DFT results

| Formula | Symmetry | Method | Result |
|---|---|---|---|
| sodium titanium oxide NaTiO2 | C2/m | r2SCAN+U | electron mass (along a) 1.7 m_e; electron mass (along b) 3.5 m_e; electron mass (normal to the ab plane) 11 m_e |
| SrP3N6H | P21/c | r2SCAN | electron mass (along b) 0.84 m_e; electron mass (at 7° from the normal to the bc plane) 0.97 m_e; electron mass (at 7° from c) 2.0 m_e |
| Ra3Zr2S7 | I4/mmm | r2SCAN+rVV10 | electron mass (in the ab plane) 0.20 m_e |
| lithium holmium yttrium sulfide Li4Ho3YS8 | R-3m | r2SCAN | electron mass (in the ab plane) 0.47 m_e; electron mass (along c) 0.59 m_e |
| cesium silver aluminum arsenide Cs2AgAlAs2 | Ibam | r2SCAN+rVV10 | electron mass (along c) 0.22 m_e; electron mass (along a) 0.34 m_e; electron mass (along b) 1.7 m_e |
| yttrium manganese iron oxide YMnFeO5 | Pbam | r2SCAN+U | electron mass (along b) 1.6 m_e; electron mass (along a) 2.2 m_e; electron mass (along c) 6.8 m_e |
| weberite-type Ag2MgGaF7 | - | r2SCAN | electron mass (along a) 0.52 m_e; electron mass (along b) 0.55 m_e; electron mass (along c) 0.57 m_e |
| Ca5As3F | I4/mcm | r2SCAN | electron mass (in the ab plane) 0.61 m_e; electron mass (along c) 0.75 m_e |